Formula; System; Method; Remark; Upper temperature limit of the ALD window (scanned from 50 to 400 °C) [°C]
Ru growth on Ru(0001) by thermal ALD from dicarbonyl(cyclopentadienyl)(ethyl)ruthenium(II), O2 and NH3 dosed in that order; doses: 10 Pa for 2 s then 100 Pa for 10 s then 100 Pa for 10 s, with 5 s purges; a mean-field microkinetic model on RPBE//rev-vdW-DF2 (worse than guessing on published processes); "this model missed its lab check; the model has no sink for the precursor's carbon, so any that stays limits growth; no sign that the precursor is stable; near this end, etching may be this functional's error"; 325
thermal ALD cycle Rh(acac)(CO)2 / purge / NH3 / purge for Rh on Rh(211); doses: 10 Pa for 2 s then 100 Pa for 10 s, with 5 s purges, acac: acetylacetonate; a mean-field microkinetic model on r²SCAN+rVV10//rev-vdW-DF2 (worse than guessing on published processes); "this model missed its lab check; every site acts as a step edge in the model; the precursor already loosens a ligand as it lands; the model has no sink for the precursor's carbon, so any that stays limits growth; no sign that the precursor is stable; saturation is unsure, as dense layers rebuild the surface; the slab's lower magnetic state isn't used"; 400
thermal atomic layer deposition of Ir on Ir(111) using IrCl(CO)3, O2 and H2, pulsed in that order; doses: 10 Pa for 2 s then 100 Pa for 10 s then 100 Pa for 10 s, with 5 s purges; a mean-field microkinetic model on rev-vdW-DF2 (worse than guessing on published processes); "this model missed its lab check; the model has no sink for the precursor's carbon, so any that stays limits growth; no sign that the precursor is stable; the film may be impure"; 225
AB-type thermal ALD of Mo on Mo(110) (A = Mo(CH2CHCH2)Cp(CO)2, B = H2O2); doses: 10 Pa for 2 s then 100 Pa for 10 s, with 5 s purges; a mean-field microkinetic model on RPBE//rev-vdW-DF2 (worse than guessing on published processes); "this model missed its lab check; the precursor already loosens a ligand as it lands; the model has no sink for the precursor's carbon, so any that stays limits growth; no sign that the precursor is stable; saturation is unsure, as dense layers rebuild the surface"; 400